First-principles data

tetragonal Ti₄O₅ [I4/m, no. 87], F_O center (5-fold site), sublattice concentration 1/20; r²SCAN; density of states within about 0.4 eV of the Fermi level 0.393 states/eV per atom
C16 Zr₂Ni, Fe_Ni center, sublattice concentration 1/8; GGA-PBEsol; density of states within about 0.4 eV of the Fermi level 1.209 states/eV per atom
orthorhombic WHfMoReSe₈ [Pmm2, no. 25]; GGA-PBE; density of states within about 0.4 eV of the Fermi level 0.437 states/eV per atom; spin polarisation near the Fermi level 3.10 %
trigonal Co₂Cu [P3̄m1, no. 164], Fe_Co center (site 1 of 4), with 4.17% iron; LDA; density of states within about 0.4 eV of the Fermi level 0.994 states/eV per atom; spin polarisation near the Fermi level -40.86 %; net spin moment of the cell 36.77 μB; largest spin moment on one atom 2.476 μB
cubic ZrW₂ [Fd3̄m, no. 227], neutral Zr_W center, 24-atom supercell; TPSS; density of states within about 0.4 eV of the Fermi level 0.571 states/eV per atom
Si4C3Ge [Amm2], B substituting for C (site 1 of 2), 16.7% B; MS2; density of states within about 0.4 eV of the Fermi level 0.088 states/eV per atom
trigonal Pt₂SSe₃ [P3m1, no. 156], Te_Se center (site 1 of 3), sublattice concentration 1/12; LDA; density of states within about 0.4 eV of the Fermi level 0.267 states/eV per atom
trigonal TaNbVN₃ [P3m1, no. 156]; GGA-PBE; density of states within about 0.4 eV of the Fermi level 0.148 states/eV per atom
hexagonal CaCu₅ [P6/mmm, no. 191]; LDA; density of states within about 0.4 eV of the Fermi level 0.399 states/eV per atom
C15 CaAl₂ [Fd3̄m, no. 227], Pb_Al center, sublattice concentration 1/16; WC; density of states within about 0.4 eV of the Fermi level 0.490 states/eV per atom
orthorhombic Mo₃Ru₅ [Pmm2, no. 25], Pb_Mo center (next to 4 Mo and 8 Ru), biaxially strained by +3% in the (001) plane ({10-10} in parent hexagonal indices), 1 out of 12 replaced; MS2; density of states within about 0.4 eV of the Fermi level 0.936 states/eV per atom
orthorhombic GaAl₇ [Cmmm, no. 65]; r²SCAN; density of states within about 0.4 eV of the Fermi level 0.358 states/eV per atom
trigonal Hf₃SnSe₈ [P3̄m1, no. 164], neutral V_Se center (next to 3 Hf), 36-atom supercell; r2SCAN+D3(BJ); density of states within about 0.4 eV of the Fermi level 0.122 states/eV per atom
rhombohedral PtNiTe₂ [R3m, no. 160], neutral V_Pt center, biaxial ε_∥ = +1.5% on (0001), 28 atoms/cell; GGA-PBE; density of states within about 0.4 eV of the Fermi level 0.534 states/eV per atom
orthorhombic TaWCN [Pmm2, no. 25]; SCAN; density of states within about 0.4 eV of the Fermi level 0.087 states/eV per atom
orthorhombic Ta₂Nb₃N₅ [Amm2, no. 38]; r²SCAN; density of states within about 0.4 eV of the Fermi level 0.077 states/eV per atom
hcp In [P63/mmc], Cd substituting for In, 6.25% Cd; r²SCAN; density of states within about 0.4 eV of the Fermi level 0.415 states/eV per atom
orthorhombic Sn₅CGe₄ [Imm2, no. 44]; GGA-PBEsol; density of states within about 0.4 eV of the Fermi level 0.112 states/eV per atom
orthorhombic EuAg₄Au [Cmmm, no. 65]; r²SCAN (remark: doubtful); density of states within about 0.4 eV of the Fermi level 0.856 states/eV per atom; spin polarisation near the Fermi level 55.45 %
tetragonal HfTi₂N₃ [I4/mmm, no. 139]; RPBE; density of states within about 0.4 eV of the Fermi level 0.393 states/eV per atom
cubic Al [Fm3̄m, no. 225], neutral Oᵢ center, 27-atom supercell; PBE+D3(BJ); density of states within about 0.4 eV of the Fermi level 0.387 states/eV per atom
cubic Laves phase HfFe₂, Pt_Fe center, sublattice concentration 1/16; r²SCAN; density of states within about 0.4 eV of the Fermi level 0.535 states/eV per atom; spin polarisation near the Fermi level -14.18 %; net spin moment of the cell 28.09 μB; largest spin moment on one atom 2.470 μB
LiMg7 [P-6m2], Zr substituting for Li, 25% Zr; r²SCAN; density of states within about 0.4 eV of the Fermi level 0.413 states/eV per atom
trigonal IrNiCu [P3m1, no. 156]; WC; density of states within about 0.4 eV of the Fermi level 1.197 states/eV per atom; spin polarisation near the Fermi level -18.11 %; largest spin moment on one atom 0.500 μB
trigonal TaWS₂Se₂ [P3m1, no. 156], Cr_Ta center, sublattice concentration 1/4; PBE+D3(BJ); density of states within about 0.4 eV of the Fermi level 0.281 states/eV per atom; spin polarisation near the Fermi level -27.36 %; net spin moment of the cell 1.805 μB; largest spin moment on one atom 1.533 μB
trigonal NbWS₂Se₂ [P3m1, no. 156], Bi_W center, sublattice concentration 1/4; LDA (remark: doubtful); density of states within about 0.4 eV of the Fermi level 0.548 states/eV per atom
rhombohedral CsTe₂O₆ [R3̄m, no. 166]; r²SCAN; density of states within about 0.4 eV of the Fermi level 0.007 states/eV per atom
orthorhombic PtNiSi₂ [Pmn2₁, no. 31]; r2SCAN+rVV10; density of states within about 0.4 eV of the Fermi level 0.269 states/eV per atom
NiSi [Pmmn], neutral C interstitial, 32-atom cell; r2SCAN+rVV10; density of states within about 0.4 eV of the Fermi level 0.289 states/eV per atom
trigonal TaMoS₄ [P3̄m1, no. 164]; rev-vdW-DF2 (remark: doubtful: the average over energy may be far from the value at the Fermi level itself, and can even change the other way); density of states within about 0.4 eV of the Fermi level 0.318 states/eV per atom
monoclinic NbWSe₃Te [Pm, no. 6]; LDA+SOC; density of states within about 0.4 eV of the Fermi level 0.434 states/eV per atom
trigonal Sn₃SiGeC₃ [P3m1, no. 156]; SCAN; density of states within about 0.4 eV of the Fermi level 0.193 states/eV per atom